compound; case; theory; remark; result
hydroxylated α-cristobalite SiO2(101) (single silanols, 4.9 OH/nm²); "band of the C-H stretch of CH3 bonded to N (mixed with the antisymmetric C-H stretch of CH3 bonded to N; the higher in wavenumber of 2 such; one mode per cell) at the reacting site after the step La-O-H* + Hf(NMe2)4 → La-O-Hf(NMe2)3* + HNMe2 (earlier: LaCp3 binds at O-H and loses Cp as CpH, then H2O replaces the grafted group's Cp with OH, releasing CpH (twice)), computational cell 1.6 nm² in area"; rev-vdW-DF2; "such values missed their lab check in r2SCAN+rVV10; other bonds also changed, which the equation doesn't show; the product may have lower forms"; harmonic wavenumber 2875 cm-1
clean (2 × 1) Si(001) surface; "band of the Si-O stretch of OH bonded to Si (mixed with the motion of the slab's own bonds; bend of OH bonded to Si; one mode per cell) at the reacting site after the step H2O(g) → OH* + H* (at the two atoms of one dimer (bare Si and bare Ge)), computational cell 2.4 nm² in area"; PBEsol; the product may have lower forms; harmonic wavenumber 861 cm-1
uncovered (0001) face of ruthenium; band of the symmetric C-H stretch of CH3 bonded to Si (one mode per cell) at the reacting site after the step SiHMe3 → SiMe3* + H*, computational cell 1.0 nm² in area; PBEsol; "such values missed their lab check in r2SCAN+rVV10; the product may have lower forms"; harmonic wavenumber 2939 cm-1
uncovered (111) face of iridium; band of the up-and-down vibration of H bonded to three Ir (one mode per cell) at the reacting site after the step SiHMe3 → SiMe3* + H*, computational cell 1.0 nm² in area; r²SCAN+rVV10; "such values missed their lab check in r2SCAN+rVV10; the product may have lower forms"; "harmonic wavenumber 1178 cm-1; harmonic wavenumber with D in place of H 834 cm-1"